First-principles data

tetragonal TiO2 (#141), vacancy-assisted diffusion of substitutional Ta on Ti sites, anatase, charge state -3; DFT (r2SCAN) (remark: The r2SCAN search in 96 sites also met a path whose top is at only about 2.3 eV); migration barrier E_m in the [1 0 0] direction: 2.76 eV; energy at the top of the highest solute-atom jump: 1.93 eV; upper bound on the 3D migration barrier: 3.18 eV
trigonal CaMn2As2 (#164), (11-21) surface, top layer Mn, then As; DFT (r2SCAN); sphere-integrated magnetic moment of the topmost manganese atoms: 4.14 Bohr magnetons
monoclinic CaWF5 (#15), (11-1) surface, top layer half a plane of W, then 2 F, from the bulk band edges; r2SCAN+U; ionization potential: 5.72 eV
tetragonal Sc2ZrZnN (#123), (001) surface, top layer Sc2N, then ZrZn; DFT (r2SCAN); E_vac − E_F: 3.31 eV
PuCl2 (P-3m1); hybrid DFT (HSE06); computed electronic band gap of a single layer: 0.48 eV
tetragonal CrTaF6 (#139), (101) surface, top layer 2 F, then F, from the bulk band edges; DFT (r2SCAN); CBM depth below vacuum: 4.23 eV
orthorhombic SnB5O7F3 (#36), (010) surface, top layer 2 F, then F; DFT (r2SCAN); surface energy γ: 0.19 J m⁻²
trigonal SrBi2O6 (#162), Cr substituting for Bi, equilibrated with the crystal's decomposition phases; r2SCAN with HSE06 band edges; energy of formation for net charge +1 with the electron chemical potential at the VBM: 0.69 eV; energy of formation for net charge 0 with the electron chemical potential at the VBM: 2.27 eV; energy of formation for net charge -1 with the electron chemical potential at the VBM: 4.92 eV
orthorhombic Ta3N5, C substituting for Ta, 8f (0, 0.13, 0.56), at equilibrium with the competing phases the host would decompose into; r2SCAN with HSE06 band edges; energy of formation for net charge +3 with the electron chemical potential at the VBM: 2.48 eV; energy of formation for net charge +2 with the electron chemical potential at the VBM: 4.22 eV; energy of formation for net charge +1 with the electron chemical potential at the VBM: 4.97 eV; energy of formation for net charge -1 with the electron chemical potential at the VBM: 5.95 eV
ilmenite-type LiNbO3 (#148), F substituting for O; r2SCAN with HSE06 band edges; number of unpaired spins in charge state +1: 0.00; number of unpaired spins in charge state 0: 1; number of unpaired spins in charge state -1: 0.00
rhombohedral Sc3Rh4Zn (#166), (0001) surface, top layer half a plane of Zn, then Rh; DFT (r2SCAN); surface energy γ: 2.02 J m⁻²
orthorhombic UFeSi (#62), (101) surface, top layer U, then USi; DFT (r2SCAN); mean in-plane tensile surface stress: 1.1 N/m